Calculated properties

Zn5Hg3Se4Te4 (space group Cm) | PBEsol+D3(BJ) (remark: doubtful: it includes the strain energy of another functional's geometry) | energy of mixing from Zn2SeTe and Hg2SeTe in the P3m1 structure: 8.237 meV/atom
ZnHg7Se4Te4 (space group P3m1) | r2SCAN | energy of mixing from Zn2SeTe and Hg2SeTe in the P3m1 structure: 8.783 meV/atom